Calculations on SiCl2N(CH3)2* → N(CH3)2* + SiCl2* on the Si-terminated TiSi(210) surface (b < c < a) with harmonic transition-state theory on r2SCAN+rVV10//rev-vdW-DF2 (remark: the same calculation in rev-vdW-DF2 missed its lab check on barriers) yield a log10(kf/s⁻¹) at 200 °C of 4.8, a log10(kf/s⁻¹) at 300 °C of 6.4, a log10(kf/s⁻¹) at 400 °C of 7.5 and a log10 of the reverse rate coefficient in s⁻¹ per surface site at 300 °C, for unit coverages of the reacting species of 10.1. With harmonic transition-state theory on RPBE//rev-vdW-DF2, we obtain for CHCCHC* dissociation to CCHCC* + H* at the (0001) surface of cobalt a log10(kf/s⁻¹) at 200 °C of 1.4, a log10(kf/s⁻¹) at 300 °C of 3.6, a log10(kf/s⁻¹) at 400 °C of 5.1 and a log10 of the reverse rate coefficient in s⁻¹ per surface site at 300 °C, for unit coverages of the reacting species of 6.3. Calculations on the surface reaction Al(CH3CH(CH2)CH3)Br2(ads) → AlBr2(ads) + CH3CH(CH2)CH3(ads) on the Al termination of Al3Ta(110) with harmonic transition-state theory on RPBE//rev-vdW-DF2 yield a log10(kf/s⁻¹) at 200 °C of 7.2, a log10(kf/s⁻¹) at 300 °C of 8.1, a log10(kf/s⁻¹) at 400 °C of 8.8, a log10 of the reverse rate coefficient in s⁻¹ per surface site at 300 °C, for unit coverages of the reacting species of 10.2 and a log10 of the fraction of gas-phase collisions with the surface that lead to reaction at 300 °C of -2.0. Calculations on the elementary step *HI → *H + *I on the Co/Si-terminated (100) surface of CoSi with harmonic transition-state theory on optB88-vdW//rev-vdW-DF2 (remark: the same calculation in rev-vdW-DF2 missed its lab check on barriers; the saddle is mainly another motion than the bond's breaking) yield a log10(kf/s⁻¹) at 200 °C of 11.7, a log10(kf/s⁻¹) at 300 °C of 11.7, a log10(kf/s⁻¹) at 400 °C of 11.8, a log10 of the reverse rate coefficient in s⁻¹ per surface site at 300 °C, for unit coverages of the reacting species of 3.3 and a log10 of the fraction of gas-phase collisions with the surface that lead to reaction at 300 °C of 0.0. With harmonic transition-state theory on rev-vdW-DF2, we obtain for the reaction MoCl5* → MoCl4* + Cl* on Mo(110) precovered with 5.3 H per nm² (1.12 nm² cell) (remark: this method missed its lab check on clean surfaces' barriers; it may split as it lands; may be too fast, as any rise to the separated fragments isn't counted; further bonds break past the saddle) a log10(kf/s⁻¹) at 200 °C of 12.4, a log10(kf/s⁻¹) at 300 °C of 12.4 and a log10(kf/s⁻¹) at 400 °C of 12.3. Calculations on SiF(CH3)2* dissociation to Si(CH3)2* + F* at the (111) surface of iridium with harmonic transition-state theory on optB88-vdW//rev-vdW-DF2 (remark: the same calculation in rev-vdW-DF2 missed its lab check on barriers) yield a log10(kf/s⁻¹) at 200 °C of -1.2, a log10(kf/s⁻¹) at 300 °C of 1.3, a log10(kf/s⁻¹) at 400 °C of 3.0 and a log10 of the reverse rate coefficient in s⁻¹ per surface site at 300 °C, for unit coverages of the reacting species of 10.2. With harmonic transition-state theory on r2SCAN+rVV10//rev-vdW-DF2, we obtain for N2 dissociation (N2* → 2 N*) on Ru(0001) with 9.8 preadsorbed NH per nm² (1.02 nm² cell) (remark: the same calculation in rev-vdW-DF2 missed its lab check on clean surfaces' barriers; the layer rearranges into a higher form than its reference, and a lower one may exist; the barrier may be too high, as the path starts above the reactants' lowest state) a log10(kf/s⁻¹) at 200 °C of -14.8, a log10(kf/s⁻¹) at 300 °C of -10.1 and a log10(kf/s⁻¹) at 400 °C of -6.9. With harmonic transition-state theory on rev-vdW-DF2, we obtain for CH3CH2CH3* dissociation to CH3CH2CH2* + H* at the (211) surface of rhodium (remark: this method missed its lab check on barriers) a log10(kf/s⁻¹) at 200 °C of 9.0, a log10(kf/s⁻¹) at 300 °C of 9.7, a log10(kf/s⁻¹) at 400 °C of 10.2, a log10 of the reverse rate coefficient in s⁻¹ per surface site at 300 °C, for unit coverages of the reacting species of 6.6 and a log10 of the fraction of gas-phase collisions with the surface that lead to reaction at 300 °C of -1.6. With harmonic transition-state theory on RPBE//rev-vdW-DF2, we obtain for H loss from CH2NH* to give CH2N* and H* on the Si-terminated (10-11) facet of hexagonal-phase MoSi2 a log10(kf/s⁻¹) at 200 °C of 1.3, a log10(kf/s⁻¹) at 300 °C of 3.5, a log10(kf/s⁻¹) at 400 °C of 5.1, a log10 of the reverse rate coefficient in s⁻¹ per surface site at 300 °C, for unit coverages of the reacting species of 5.7 and a log10 of the fraction of gas-phase collisions with the surface that lead to reaction at 300 °C of -3.7. Calculations on the reaction Al(CH3)2F* → Al(CH3)2* + F* on Al/Co-terminated CoAl(110) with harmonic transition-state theory on RPBE//rev-vdW-DF2 yield a log10(kf/s⁻¹) at 200 °C of 7.6, a log10(kf/s⁻¹) at 300 °C of 8.6, a log10(kf/s⁻¹) at 400 °C of 9.3, a log10 of the reverse rate coefficient in s⁻¹ per surface site at 300 °C, for unit coverages of the reacting species of 11.7 and a log10 of the fraction of gas-phase collisions with the surface that lead to reaction at 300 °C of -5.2. Calculations on the reaction CH2C* → CH2* + C* on Si-terminated C49-TiSi2(021) (axes a < c < b) with harmonic transition-state theory on optB88-vdW//rev-vdW-DF2 (remark: the same calculation in rev-vdW-DF2 missed its lab check on barriers) yield a log10(kf/s⁻¹) at 200 °C of 2.8, a log10(kf/s⁻¹) at 300 °C of 4.5, a log10(kf/s⁻¹) at 400 °C of 5.8 and a log10 of the reverse rate coefficient in s⁻¹ per surface site at 300 °C, for unit coverages of the reacting species of 0.6. With harmonic transition-state theory on RPBE//rev-vdW-DF2, we obtain for the reaction AlH2(Me-amd)* → AlH(Me-amd)* + H* on Al/Ni-terminated NiAl(110) (Me-amd: N,N'-dimethylacetamidinate) a log10(kf/s⁻¹) at 200 °C of 12.3, a log10(kf/s⁻¹) at 300 °C of 12.4, a log10(kf/s⁻¹) at 400 °C of 12.5, a log10 of the reverse rate coefficient in s⁻¹ per surface site at 300 °C, for unit coverages of the reacting species of 11.2 and a log10 of the fraction of gas-phase collisions with the surface that lead to reaction at 300 °C of 0.0. With harmonic transition-state theory on optB88-vdW//rev-vdW-DF2, we obtain for the dissociation step *Co(CO)2 → *Co(CO) + *CO on the (110) facet of CoSi2 terminated by both Co and Si (remark: the same calculation in rev-vdW-DF2 missed its lab check on barriers; no saddle was found on the path) a log10(kf/s⁻¹) at 200 °C of 11.1, a log10(kf/s⁻¹) at 300 °C of 11.6, a log10(kf/s⁻¹) at 400 °C of 11.9 and a log10 of the reverse rate coefficient in s⁻¹ per surface site at 300 °C, for unit coverages of the reacting species of 0.7. Calculations on AlH(CH3)2* + TiF4* -> AlH(CH3)2F* + TiF3* on Al-terminated Al3Ti (110) with harmonic transition-state theory on r2SCAN+rVV10//rev-vdW-DF2 (remark: the same calculation in rev-vdW-DF2 missed its lab check on barriers) yield a log10 of the forward rate coefficient in s⁻¹ per surface site at 200 °C, for unit coverages of the reactants of 2.4, a log10 of the forward rate coefficient in s⁻¹ per surface site at 300 °C, for unit coverages of the reactants of 4.4 and a log10 of the forward rate coefficient in s⁻¹ per surface site at 400 °C, for unit coverages of the reactants of 5.8. With harmonic transition-state theory on RPBE//rev-vdW-DF2, we obtain for scission of surface-bound N2 to 2 surface-bound N atoms on the Al/Sc termination of Al3Sc(111) (remark: the reactant is unbound in this method, so this means little) a log10(kf/s⁻¹) at 200 °C of 10.3, a log10(kf/s⁻¹) at 300 °C of 10.8 and a log10(kf/s⁻¹) at 400 °C of 11.2. With harmonic transition-state theory on r2SCAN+rVV10//rev-vdW-DF2, we obtain for the reaction CH3CCHC* → CH2CCHC* + H* on Ni(111) (remark: the same calculation in rev-vdW-DF2 missed its lab check on barriers) a log10(kf/s⁻¹) at 200 °C of 9.3, a log10(kf/s⁻¹) at 300 °C of 9.8, a log10(kf/s⁻¹) at 400 °C of 10.2 and a log10 of the reverse rate coefficient in s⁻¹ per surface site at 300 °C, for unit coverages of the reacting species of 8.7. Calculations on the elementary step SiIN(C(CH3)(NCH3))(CH3)* → SiN(C(CH3)(NCH3))(CH3)* + I* on NiSi(111) with mixed Ni/Si termination with harmonic transition-state theory on rev-vdW-DF2 (remark: this method missed its lab check on barriers; the surface itself rearranges) yield a log10(kf/s⁻¹) at 200 °C of 10.0, a log10(kf/s⁻¹) at 300 °C of 10.4, a log10(kf/s⁻¹) at 400 °C of 10.7 and a log10 of the reverse rate coefficient in s⁻¹ per surface site at 300 °C, for unit coverages of the reacting species of 2.5. With harmonic transition-state theory on r2SCAN+rVV10//rev-vdW-DF2, we obtain for the elementary step Mo(NH2)I2* → Mo(NH)I2* + H* on β-Mo2N(001) (Mo/N termination) (remark: the same calculation in rev-vdW-DF2 missed its lab check on barriers; the program warned about an electronic state) a log10(kf/s⁻¹) at 200 °C of -0.1, a log10(kf/s⁻¹) at 300 °C of 2.4, a log10(kf/s⁻¹) at 400 °C of 4.1 and a log10 of the reverse rate coefficient in s⁻¹ per surface site at 300 °C, for unit coverages of the reacting species of 0.8. Calculations on the formation of N* and O* from NO* on a γ-TiAl(110) slab terminated by its Al layer with harmonic transition-state theory on r2SCAN+rVV10//rev-vdW-DF2 (remark: the same calculation in rev-vdW-DF2 missed its lab check on barriers; no saddle was found on the path; the slab's lower magnetic state isn't used) yield a log10(kf/s⁻¹) at 200 °C of 13.0, a log10(kf/s⁻¹) at 300 °C of 13.1, a log10(kf/s⁻¹) at 400 °C of 13.1 and a log10 of the reverse rate coefficient in s⁻¹ per surface site at 300 °C, for unit coverages of the reacting species of -21.4. Calculations on BO* dissociation to B* and O* on the Si-terminated TaSi2(10-12) surface with harmonic transition-state theory on optB88-vdW//rev-vdW-DF2 (remark: the same calculation in rev-vdW-DF2 missed its lab check on barriers) yield a log10(kf/s⁻¹) at 200 °C of 5.7, a log10(kf/s⁻¹) at 300 °C of 6.9 and a log10(kf/s⁻¹) at 400 °C of 7.8. Calculations on the Cu(111) surface reaction C2(ad) → 2 C(ad) with harmonic transition-state theory on optB88-vdW//rev-vdW-DF2 (remark: the same calculation in rev-vdW-DF2 missed its lab check on barriers; only an estimate, as no saddle converged) yield a log10(kf/s⁻¹) at 200 °C of -20.9, a log10(kf/s⁻¹) at 300 °C of -15.0 and a log10(kf/s⁻¹) at 400 °C of -10.8.